Computed values

r2SCAN meta-GGA gives Mg-site Li (site 1 of 2) in Mg2 Mn1 O6 Pb1 (R3) (1 out of 8) a total spin magnetic moment of the cell of 11 μB and a largest local magnetic moment (spin contribution) of 2.649 μB.